Computed values

compound  system  functional  remark  thermochemical threshold energy at 0 K [eV]
the gas-phase dissociative ionization e⁻ + BCl2(OPh) → BCl2⁺ + OPh + 2 e⁻  -  B2GP-PLYP-D3(BJ)//ωB97X-D3(BJ)  not checked against measurements; spin-contaminated  12.39
gas-phase dissociative ionization e⁻ + AlMe2(NMe3) → AlMe(NMe3) + CH3⁺ + 2 e⁻  -  CCSD(T)//ωB97X-D3(BJ)  not checked against measurements  12.12
gas-phase dissociative electron attachment e⁻ + HfCp(OMe)2 → HfCp(OMe) + OCH3⁻  -  ωB97M-V//ωB97X-D3(BJ)  not checked against measurements; spin-contaminated  3.44
electron-impact dissociative attachment of Nb(O)H2 gas forming NbH2 and O⁻  -  CCSD(T)//ωB97X-D3(BJ)  not checked against measurements; some of this molecule's thresholds have a large triples correction  6.56
gas-phase ion-pair formation e⁻ + IrCp(CO)2 → IrCp(CO)⁻ + CO⁺ + e⁻  -  PBE0-D3(BJ)//ωB97X-D3(BJ)  not checked against measurements  15.52
the gas-phase dissociative electron attachment e⁻ + iPr-amd → CH3CHNC(CH3)NCH(CH3)2 + CH3⁻  parent molecule: the neutral radical of the N,N'-diisopropylacetamidinato ligand  B2GP-PLYP-D3(BJ)//ωB97X-D3(BJ)  not checked against measurements  0.92
gas-phase ion-pair formation e⁻ + SiEt(NMe2)2 → Si(NMe2)2⁺ + C2H5⁻ + e⁻  -  B2GP-PLYP-D3(BJ)//ωB97X-D3(BJ)  not checked against measurements  9.27
gas-phase ion-pair formation e⁻ + ZnEt(OiPr) → ZnEt⁻ + OiPr⁺ (rearranged) + e⁻  -  B2GP-PLYP-D3(BJ)//ωB97X-D3(BJ)  not checked against measurements  8.67
the gas-phase dissociative electron attachment e⁻ + GaMe(SH) → Ga(SH) + CH3⁻  -  r²SCAN-D4//ωB97X-D3(BJ)  not checked against measurements  1.30
gas-phase DEA pathway of P(OH)2 with P(OH)⁻ as the ionic fragment and OH as the neutral fragment  -  CCSD(T)//ωB97X-D3(BJ)  not checked against measurements  3.45
the gas-phase dissociative electron attachment e⁻ + FeOBr2 → FeBr2 + O⁻  -  PBE0-D3(BJ)//ωB97X-D3(BJ)  not checked against measurements  0.84
Br-atom loss on electron ionization of gaseous HfOBr (products: HfO⁺ + Br + 2 e⁻)  -  PBE0-D3(BJ)//ωB97X-D3(BJ)  not checked against measurements  11.50